Simulation summary

* diamond-cubic Ge in Fd3̄m, no. 227, vacancy–P defect pair (V_Ge–P_Ge), at the measured lattice, charge -3, atom: Ge with 1 P at 2.38 Å and 3 Ge at 2.45 to 2.48 Å, 2.4 Å from the defect: PBEsol ΔSCF on r²SCAN geometries (remark: such values missed their lab check; one k-point can split like atoms by about 0.3 eV; less sure, as charge may have moved towards the hole) Ge 2p core-electron binding energy shift (ΔCEBE) relative to the pristine lattice -0.29 eV